Within r2SCAN+rVV10 with PBEsol's Born charges and ε∞, a perovskite-type SrTiO3/SrZrO3 superlattice with (001) interfaces (2 and 2 cation planes in turn, stress-free, space group Pmc21, pseudocubic axes a ≤ b, single domain at 0 K and fixed strain) (remark: this method missed its lab check; the cell is polar, so this may be a frozen ferroelectric's response; omits the quantum motion that keeps real SrTiO3 non-polar) is found to have a mean static permittivity of 40.5, a static permittivity normal to the layers of 49.8, a static permittivity along a of 35.8, a static permittivity along b of 35.8 and a static permittivity along c of 49.8.

Within hybrid DFT (HSE06), interstitial F neighboring substitutional Zn on the Ga site in gallium mononitride (charge -1, spin 1/2, about Cs symmetry, nucleus: Ga with 4 N at 1.94 to 1.95 Å, 4.14 Å from the atom with the most spin, mean of 2 alike) is found to have a quadrupole coupling eQVzz/h of ⁶⁹Ga of 1.69 MHz, a field-gradient asymmetry η of 0.42, a net spin on the atom (in its Voronoi cell) of 0.002 electrons, a net p spin on the atom (in its PAW sphere) of 0.001 electrons and a net d spin on the atom (in its PAW sphere) of 0.001 electrons.

A Si self-interstitial in elemental silicon (spin magnetic moments of 0 and 1 μB in charge states 0 and -1, respectively) was studied in hybrid DFT (HSE06), where its transition level above valence band (0/-1) equals 1.11 eV and its transition level below conduction band (0/-1) equals 0.03 eV.

Within DFT (r2SCAN), a Zn atom (bonded to 4 O; 2.36 Å from the defect) at two interstitial H from a split H2 (charge 0; as one H on metal and a hydroxyl; the metals nearest to either H are In at 1.9 Å, Zn at 2.4 Å, Zn at 2.4 Å, Zn at 2.5 Å and Zn at 2.5 Å) in amorphous indium gallium zinc oxide with an atomic ratio of In:Ga:Zn = 2:1:2 (remark: not checked against measurements; a learned potential made the glass; with the core hole its sign may differ) is found to have an initial-state Zn 1s binding-energy shift (relative to its element's mean in the defect-free film) of -0.26 eV and an initial-state Zn 1s binding-energy shift (relative to the same atom without the defect) of 0.20 eV.

Within hybrid DFT (HSE06), a near-interface O interstitial at Al2O3 on Al0.25Ga0.75N(0001) (0.9 Å into the amorphous Al2O3 from interface 1, the Ga face, (0001), of Al0.25Ga0.75N against Al2O3, bonded to 3 Al at charge +1, bonded to 3 Al at charge -2) (remark: one site in one model; the defect moves or rebonds away from this site) is found to have a net spin moment (charge state 0) of 0.00 μB, a length of the O atom's shortest bond, to Al (charge state 0) of 1.784 Å and an intrinsic atomic orbital (IAO) charge of the O atom (charge state 0) of -0.87 e.

An In atom (bonded to 5 O; to 6 O without the defect; 3.34 Å from the defect) at interstitial H (charge -1; as a hydroxyl; nearest metals In at 2.7 Å, In at 2.7 Å, In at 2.9 Å, In at 3.3 Å and In at 3.3 Å) in a-In-Zn-O (cation ratio In:Zn = 5:1) was studied in LAK on r2SCAN geometries (remark: such values missed their lab check, which had only other elements; a learned potential made the glass; metals trap two of the electrons, and in HSE06 such forms are almost never as stable as charge +1; includes a lasting rearrangement of the glass), where its quadrupole coupling C_Q of ¹¹⁵In equals -247 MHz.

The reaction CaH* + F* → Ca vacancy + CaHF(g) at a top Ca atom (originally bonded to 7 F) on CaF2(111) slab (lateral cell area of 1.52 nm²) was studied in HSE06-D3(BJ)//r2SCAN+rVV10 (remark: not checked against measurements), where its desorption energy of the etch product equals 6.23 eV.

Within PBEsol on r2SCAN geometries, Ru interstitial in a-GeSe (defect charge +2, EF at mid-gap, mean over cells (lowest-energy site in each)) (remark: not checked against measurements; a learned potential made the glass; the glass settled further in some cells) is found to have a solution energy (against bulk Ru) of 0.04 eV and a solution energy (against a free Ru atom) of -7.73 eV.

A neutral N atom on Si's site in 2×1 reconstructed (001) surface of 3C-SiC covered with H (1.52 nm² slab cell) was studied in r2SCAN+rVV10 (remark: includes a rearrangement of the surface; the dopant has lost some of that site's bonds), where its mean length of the N atom's bonds to the host (in the third atomic layer (between the dimer rows)) equals 1.58 Å.

polar o-Hf0.5Zr0.5O2 co-doped with cation-site Ta (12.5%) and anion-site N (6.25%) (zero stress, one Hf14Zr14Ta4O60N4 SQS supercell, coherent switching, oxygen moving across the cation planes, Pbcm pathway) was studied in HSE06 on r2SCAN+rVV10 geometries (remark: not checked against measurements), where its switching barrier equals 160.2 meV per formula unit.

Within rev-vdW-DF2 on r2SCAN+rVV10 geometries, single gallium adatom on suspended monolayer PtS2 (1T polytype) without defects (remark: the same calculation in r2SCAN+rVV10 missed its lab check; at its deepest site the atom has taken the place of one Pt, which it pushed off) is found to have a binding energy (at its deepest site, against the free atom, positive if bound) of 2.55 eV.

Within PBEsol on HSE06 geometries, substitutional Co on the La site in A-lanthanum sesquioxide (charge 0, spin 2, about Cs symmetry, nucleus: O with 1 Co at 1.95 Å and 3 La at 2.48 to 2.53 Å, 1.95 Å from the atom with the most spin) is found to have an isotropic ¹⁷O hyperfine coupling a of -9.29 MHz, an axial ¹⁷O hyperfine coupling b (A∥ = a + 2b) of 3.42 MHz, a quadrupole coupling eQVzz/h of ¹⁷O of -2.79 MHz and a net spin on the atom (in its Voronoi cell) of 0.183 electrons.

Within HSE06 on r2SCAN geometries, an O atom (bonded to 2 In and 2 Zn; 3.97 Å from the defect) at an O vacancy (charge 0; the missing O was bonded to 2 In, 1 Ga and 1 Zn; nearest metals In at 1.9 Å, Ga at 2.2 Å, Zn at 2.4 Å, In at 2.8 Å and Ga at 3.5 Å) in amorphous indium gallium zinc oxide with an atomic ratio of In:Ga:Zn = 2:3:1 (remark: such values missed their lab check; a learned potential made the glass) is found to have a quadrupole coupling C_Q of ¹⁷O of 2.23 MHz.

The etch step H(g) → H (on the site's neighbour Si), with the surface's Ge-Si parted (the first reaction of H• near the Si-Si back bond of (*GeH)(*Si)2SiH) on Si0.5Ge0.5(100)-(2×1), with one H on each dimer atom (near the site: one Si that starts bonded to Si at 2.35, Ge at 2.38, Ge at 2.40 and Ge at 2.41 Å, 1.22 nm² cell) was studied in rev-vdW-DF2//r2SCAN+rVV10 (remark: not checked against measurements; one random arrangement of the alloy), where its reaction energy (from the separated reactants to the product) equals -1.35 eV.

Within B3LYP-D4/C-PCM, the third transition state of the Ti-O cleavage reaction in the aqueous etching of TiO2 by HF (modeled with the Ti(OH)3-OTi(OH)3 cluster) (no further explicit waters, etchant at 1 mol/L, a path on which the metal first binds the new group; at this point: Ti-O breaks) is found to have a Ti-O distance (bond to the leaving group) of 2.982 Å and a magnitude of the imaginary frequency of 71 cm-1.

Within DFT (PBEsol), ruthenium as a solute on the (111) face of iridium (Fm-3m) (with respect to substitutional Ru on a mid-terrace top-layer Ir site, unreconstructed stepped (332) surface with 12.5 Å wide terraces separated by close-packed, {111}-microfaceted B steps, one Ru every 8.1 Å along the step direction) (remark: not checked against measurements) is found to have a site energy (in place of a step-edge Ir atom) of -0.05 eV, a site energy (in place of a top-layer Ir atom at the step's foot) of -0.13 eV, a site energy (attached to the step as an adatom, with the extra Ir atom at the bulk's energy) of 0.80 eV and a site energy (as an adatom on the terrace, with the extra Ir atom at the bulk's energy) of 1.81 eV.

Within DFT (r2SCAN), a Zn atom (bonded to 4 O; 3.79 Å from the defect) at an O vacancy with one H 4.0 Å away (charge -1; as H on metal; the missing O was bonded to 1 In, 1 Ga and 1 Zn; the metals nearest to the vacant site are Ga at 1.4 Å, In at 1.7 Å, Zn at 2.2 Å, Zn at 3.3 Å and In at 3.5 Å) in InGaZnO4 in the amorphous state (remark: not checked against measurements; a learned potential made the glass; metals trap two of the electrons, and in HSE06 such forms are almost never as stable as charge +1; without the cell's charged background, about 0.2 eV higher per unit of positive charge; with the core hole its sign may differ) is found to have an initial-state Zn 1s binding-energy shift (relative to its element's mean in the defect-free film) of 0.03 eV and an initial-state Zn 1s binding-energy shift (relative to the same atom without the defect) of 0.19 eV.

Within HSE06 ΔSCF, a Si atom (bonded to 3 N at 1.72 to 1.82 Å; 1.7 Å from the defect's centre; 0.8 Å into the amorphous Si3N4 from the interface at the N face (000-1) of Al0.25Ga0.75N) at an N vacancy (charge +1; 0.8 Å into the Al0.25Ga0.75N from the interface at the N face (000-1) of Al0.25Ga0.75N) in a stack of Si3N4 on the polar faces of Al0.25Ga0.75N (remark: atoms' shifts narrowly missed their lab check; one small model of the interface; the frozen core made Si's shifts 12% too large in test molecules) is found to have a core-level Si 2p binding-energy shift (relative to the mean line inside the amorphous Si3N4 without the defect) of 0.21 eV.

Within rev-vdW-DF2, the reaction Si2H6* → SiH3SiH2* + H* on Rh(211) precovered with 1.7 hfac per nm² (1.78 nm² cell, hfac: hexafluoroacetylacetonate) (remark: this method missed its lab check on clean surfaces' barriers; an adsorbed state may be short-lived; only a state on top of the layer, and a chemisorbed one may have been missed; it may split as it lands; the layer has a lower arrangement that the search missed; the search may have missed a lower arrangement of the layer; the saddle is mainly another motion than the bond's breaking) is found to have an activation barrier from the adsorbed reactant of 0.15 eV.

An O atom (bonded to 3 In; 2.77 Å from the defect) at interstitial H (charge +1; as a hydroxyl; nearest metals In at 2.3 Å, In at 2.6 Å, In at 2.7 Å, In at 2.9 Å and In at 3.3 Å) in amorphous indium gallium zinc oxide with an atomic ratio of In:Ga:Zn = 3:1:1 was studied in LAK on r2SCAN geometries (remark: such values missed their lab check; a learned potential made the glass; includes a lasting rearrangement of the glass), where its quadrupole coupling C_Q of ¹⁷O equals 5.07 MHz.

An O atom (bonded to 2 In and 1 Ga; 3.88 Å from the defect) at an O vacancy holding one H (charge -1; as H on metal; the missing O was bonded to 3 Ga; nearest metals Ga at 1.6 Å, In at 2.2 Å, Ga at 2.3 Å, Ga at 2.9 Å and Ga at 3.4 Å) in a-In-Ga-O (cation ratio In:Ga = 1:2) was studied in DFT (r2SCAN) (remark: not checked against measurements; a learned potential made the glass; metals trap two of the electrons, and in HSE06 such forms are almost never as stable as charge +1; without the cell's charged background, about 0.2 eV higher per unit of positive charge; with the core hole its sign may differ), where its initial-state O 1s binding-energy shift (relative to its element's mean in the defect-free film) equals -0.42 eV and its initial-state O 1s binding-energy shift (relative to the same atom without the defect) equals -0.26 eV.

Within LC-ωPBE-D3(BJ)/SMD//B3LYP-D4, H3O⁺-assisted cleavage of the Sn–O bond by HF in water for the Sn(OH)3-OSn(OH)3 cluster model of SnO2 (3 additional H2O treated explicitly, pre-associated etchant at 1 mol dm⁻³, initial addition of the new group to the metal as an alternative to the lowest route found) (remark: this method missed its lab check; the metal has fewer neighbors than in many solids, so may react far more easily than its film; the metal may hold too few waters; ωB97M-V's barriers on metals are below measured ones; forms with a further bridge, which can be much lower, were left out) is found to have a Gibbs energy barrier at 25 °C (largest rise from the reactants or any minimum reached first) of 45.1 kJ/mol.

Within ωB97M-V with measured sublimation enthalpies, deposition of solid Mo from gaseous Mo(C6H6)2 and O3 by Mo(C6H6)2 + 8 O3 → Mo + 12 CO2 + 6 H2, with all other species gaseous (remark: this method missed its lab check) is found to have a reaction enthalpy at 298 K of -66.60 eV.

Within B3LYP-D4/C-PCM, INT2 for cleavage of the Si-Si bond of the silicon model cluster SiH2(SiH3)-SiH3 by OH⁻ in aqueous solution (4 further explicit waters, etchant at 1 mol/L, associative path; at this point: with the bond broken and a new group on the center) is found to have a Si-Si distance (bond to the leaving group) of 4.102 Å, a Si-O distance (new bond) of 1.662 Å and an angle between the new bond and the bond to the leaving group of 48 degrees.

Within LAK on r2SCAN geometries, an O atom (bonded to 3 Ga; 3.94 Å from the defect) at interstitial H (charge -1; as a hydroxyl; nearest metals Ga at 2.4 Å, Ga at 2.6 Å, Ga at 3.0 Å, Ga at 3.4 Å and Ga at 3.4 Å) in amorphous Ga2O3 (remark: such values missed their lab check; a learned potential made the glass; metals trap two of the electrons; includes a lasting rearrangement of the glass) is found to have a quadrupole coupling C_Q of ¹⁷O of 6.38 MHz.

the reaction Al(N(CH3)2)3* → Al(N(CH3)2)2* + N(CH3)2* on Al-terminated θ-CuAl2(001) precovered with 3.8 N(CH3)2 per nm² (simulation cell of 1.83 nm² in the surface plane) was studied in harmonic transition-state theory on rev-vdW-DF2 (remark: this method missed its lab check on clean surfaces' barriers; the surface itself rearranges; the layer rearranges into a higher form than its reference, and a lower one may exist; may be too fast, as any rise to the separated fragments isn't counted), where its log10 of the forward rate constant in s⁻¹ (200 °C) equals 3.9, its log10 of the forward rate constant in s⁻¹ (300 °C) equals 5.4, its log10 of the forward rate constant in s⁻¹ (400 °C) equals 6.5 and its log10 of the reaction probability per collision from the gas (300 °C, if the layer doesn't block it) equals -8.9.

Within hybrid DFT (HSE06), substitutional Zn on the Al site neighboring substitutional C on the O site in corundum (aluminum(III) oxide) (charge 0, spin 1/2, about C1 symmetry, nucleus: O with 4 Al at 1.83 to 1.98 Å, 2.5 Å from the atom with the most spin) (remark: this charge is never the stable one) is found to have an isotropic ¹⁷O hyperfine coupling a of -22.6 MHz, an axial ¹⁷O hyperfine coupling b (A∥ = a + 2b) of -9.23 MHz, a quadrupole coupling eQVzz/h of ¹⁷O of 2.63 MHz, a field-gradient asymmetry η of 0.32, a net spin on the atom (in its Voronoi cell) of 0.054 electrons and a net s spin on the atom (in its PAW sphere) of 0.003 electrons.

An In atom (neighbours O at 2.12, 2.15, 2.18, 2.26 and 2.34 Å; H at 1.90 Å; nearest metal In at 3.22 Å; 1.9 Å from the defect) at two interstitial H from a split H2 (charge 0; as one H on metal and a hydroxyl; the metals nearest to either H are In at 1.9 Å, In at 2.4 Å, Ga at 2.4 Å, In at 2.5 Å and In at 2.9 Å) in a-In-Ga-O (cation ratio In:Ga = 3:1) was studied in LAK ΔSCF on r2SCAN geometries (remark: not checked against measurements; a learned potential made the glass), where its core-level In 3d binding-energy shift (relative to its element's mean in the defect-free film) equals -0.03 eV.

A substitutional Si dopant in germanium (charge state q = 0) was studied in PBEsol (partly with r2SCAN force constants) + T-matrix (remark: not checked against measurements; the host's gap nearly or wholly closes in this functional), where its lowest resonant phonon-scattering frequency (sharp or broad, from the scattering phase shifts) equals 3.3 THz.

the intermediate in the aqueous cleavage of the Ge-Ge bond of Ge(OH)-Ge at a corner of a ten-atom cage cut from germanium and capped with H, as on a (111) face (a cluster model of germanium) by OH⁻ (3 further explicit waters, etchant at 1 mol/L, direct path with no adduct; at this point: with the bond broken and a new group on the center) was studied in ωB97M-V/SMD//B3LYP-D4, where its Ge-Ge Wiberg bond order (bond to the leaving group) equals 0.06, its intrinsic atomic orbital charge on the central Ge equals 0.90 e and its intrinsic atomic orbital charge on the leaving Ge equals -0.38 e.

Substitutional Ta on the Al site in aluminium nitride (charge -1, spin 3/2, about Cs symmetry, nucleus: Al with 4 N at 1.86 to 1.95 Å, 2.93 Å from the atom with the most spin, mean of 2 alike) was studied in hybrid DFT (HSE06) (remark: sensitive to the k-mesh; the isotropic part lacks core polarization), where its principal ²⁷Al hyperfine value (smallest in size) equals -0.24 MHz, its principal ²⁷Al hyperfine value (middle in size) equals -1.59 MHz and its principal ²⁷Al hyperfine value (largest in size) equals 6.92 MHz.

Within r2SCAN+rVV10, ZrCl4 adsorbed on fluorinated anatase TiO2(001) with 4.7 terminal F per nm² (coverage 0.78 × 10¹⁴ cm⁻², molecular state) (remark: not checked against measurements; the real surface's reconstruction is left out) is found to have an adsorption energy (negative if bound) of -2.19 eV.